Computed values

At the B3LYP level, Hg3SeTe2 (I-4m2) shows a calculated bandgap energy of 0.26 eV.
At the LAK level, BrISn (Pnma, No. 62) ((001) biaxial strain, ε = +1.5%) shows a calculated bandgap energy of 2.78 eV.
At the PET-OMat-S (machine-learned potential) level, CdSnTe<sub>2</sub> (P4/mmm, No. 123) shows an isotropic shear modulus μ (Hill approximation) of 20.88 GPa, a polycrystalline Young's modulus (Hill) of 53.66 GPa, a C<sub>11</sub> of 67.48 GPa, a C<sub>12</sub> of 37.84 GPa, a C<sub>13</sub> of 20.22 GPa and a C<sub>33</sub> of 83.03 GPa.
At the SevenNet-l3i5 (machine-learned potential) level, Ba<sub>2</sub>NbO<sub>6</sub>Ti (P4/mmm, No. 123) shows a volume per atom of 13.8 Å^3/atom.
According to EAM (force field), W2Mo (Cmcm) (+1.6% biaxial strain in the (001) plane) has an E(ε) − E(0) of 12.50 meV per atom and a mean biaxial stress (tension positive) of 7.652 GPa.
At the PBEsol level, FeIS<sub>2</sub> (C2/m, No. 12) (ε<sub>biax</sub> = +4.5% in the (001) plane, all other strains zero) shows a nearest-neighbor distance averaged over all atoms of 2.418 Å, a minimum first-shell distance around Fe of 2.322 Å and a longest Fe–neighbour distance in the first coordination sphere of 2.324 Å.
At the r2SCAN level, Al<sub>2</sub>C<sub>3</sub>V<sub>5</sub> (R-3m, No. 166) shows a volume per atom of 11.3 Å^3/atom.
At the r2SCAN level, La2MnIr3P4 (P-4m2) shows a ΔE<sub>f</sub> of -1.04 eV atom⁻¹.
According to PBEsol+DMFT, AlCr<sub>4</sub>Mo (F-43m, No. 216) has a calculated bandgap energy of 0.00 eV.
According to r2SCAN, B2 AlPd (Pm-3m, No. 221) ((001) biaxial strain, ε = +1.6%) has a N(E) within ~0.2 eV of E<sub>F</sub> of 0.303 states/eV per atom and an average Fermi velocity of 10.90 10⁵ m/s.
According to HSE06, GaLi<sub>8</sub> (I4/mmm, No. 139) (remark: doubtful) has a N(E) within ~0.2 eV of E<sub>F</sub> of 0.316 states/eV per atom.
According to PBEsol, La5Ag2Sn (I4/mcm) has a volume per atom of 29.4 Å^3/atom.
According to r2SCAN, nevskite (bismuth monoselenide) (remark: doubtful: it includes the strain energy of another functional's geometry) has a ΔE<sub>f</sub> of -0.35 eV atom⁻¹. In experiments on it, the formation enthalpy is -46.1 kJ/mol (298.15 K).
According to vdW-DF3-opt2, gamma-magnesium dihydride (Pbcn, No. 60) has a hole effective mass (harmonic mean over directions) of 1.195 m_0.
According to LAK, Se<sub>2</sub>Sn<sub>2</sub>TiZr (P4mm, No. 99) (external pressure of 3 GPa) has a N(E) within ~0.2 eV of E<sub>F</sub> of 0.343 states/eV per atom.
According to HSE06, Al<sub>4</sub>As<sub>3</sub>Ga<sub>2</sub>Sb<sub>3</sub> (P3m1, No. 156) has a calculated E<sub>g</sub>^dir of 0.968 eV.
According to PET-MAD-S 1.6 (machine-learned potential), CsF<sub>6</sub>GeNa (P312, No. 149) has a C<sub>44</sub> of 13.96 GPa, a Voigt-Reuss-Hill Poisson ratio ν<sub>VRH</sub> of 0.328, a longitudinal wave speed c<sub>L</sub> in a polycrystal of 3.410 km/s, a polycrystalline transverse sound velocity of 1.724 km/s and a Debye temperature (elastic) of 216.2 K.
At the HSE06 level, MnOs6Ga (P-6m2) (on the lattice of MnNi6Ga) shows a N(E) within ~0.2 eV of E<sub>F</sub> of 0.688 states/eV per atom.
At the MACE-MPA-0 (machine-learned potential) level, CdCu<sub>2</sub>O<sub>2</sub>Se<sub>2</sub>Sr<sub>2</sub> (I4/mmm, No. 139) (with the lattice vectors of Sr<sub>2</sub>Cu<sub>2</sub>ZnO<sub>2</sub>Se<sub>2</sub>) shows a B<sub>0</sub> of 88 GPa.
According to MS-PBEl, Ge5Si5C2 (Cm) has a N(E) within ~0.4 eV of E<sub>F</sub> of 0.105 states/eV per atom.
At the r2SCAN level, FeGe<sub>2</sub>Sc<sub>2</sub>Zn<sub>4</sub> (I4/mmm, No. 139) shows a magnetization M of 0.24 μ_B/atom.
According to LDA+U, Al<sub>4</sub>In<sub>2</sub>TbY (P4/mmm, No. 123) has a N(E) within ~0.2 eV of E<sub>F</sub> of 0.410 states/eV per atom, an electron spin polarization in an energy window around E<sub>F</sub> of -4.47 % and a maximum spin magnetic moment on a single atom of 5.968 μ_B.
According to PET-MAD-S 1.6 (machine-learned potential), C<sub>2</sub>Ge<sub>3</sub>Hg (P3m1, No. 156) (remark: without LO-TO splitting) has a highest-frequency Γ mode without LO–TO splitting of 671 cm⁻¹.
According to PBEsol+DMFT, AgPt<sub>2</sub>Rh<sub>4</sub>Ru (R-3m, No. 166) has a calculated bandgap energy of 0.00 eV.
At the PBEsol level, Ba<sub>3</sub>CaO<sub>8</sub>Rh<sub>2</sub> (P-3m1, No. 164) shows a calculated bandgap energy of 0.00 eV.
At the HSE06 level, FePd<sub>7</sub> (I4/mmm, No. 139) shows a magnetization M of 0.76 μ_B/atom.
At the PBEsol level, L12 TiPt3 (Pm-3m) (+1% uniaxial strain along [001]) shows an average Fermi velocity of 2.462 10⁵ m/s, an E(ε) − E(0) of 1.058 meV per atom and a σ (uniaxial, tension positive) of 2.421 GPa.
At the HSE06 level, CaO<sub>6</sub>RuSb<sub>2</sub> (R3, No. 146) ([0001] axis strained uniaxially by -3%) (remark: doubtful) shows a calculated bandgap energy of 1.56 eV.
At the MACE-MPA-0 (machine-learned potential) level, CrGaRh (P3m1, No. 156) shows a min. optical phonon freq. at Γ (imag. as negative) of 122.8 cm⁻¹.
According to PBEsol, Al<sub>2</sub>INaS<sub>3</sub> (Cm, No. 8) (remark: doubtful) has a hole effective mass (harmonic mean over directions) of 0.725 m_0.
At the SevenNet-l3i5 (machine-learned potential) level, BaMnP<sub>2</sub>V (I-4m2, No. 119) ((001) biaxial strain, ε = -2.25%) shows a volume per atom of 18.8 Å^3/atom.
According to PBEsol, Ni<sub>4</sub>Pt<sub>3</sub> (R3, No. 146) has a N(E) within ~0.2 eV of E<sub>F</sub> of 1.529 states/eV per atom, an electron spin polarization in an energy window around E<sub>F</sub> of -57.15 %, an isotropic shear modulus μ (Hill approximation) of 89.81 GPa, a polycrystalline Young's modulus (Hill) of 240.3 GPa, a C<sub>11</sub> of 392.0 GPa and a C<sub>12</sub> of 188.3 GPa.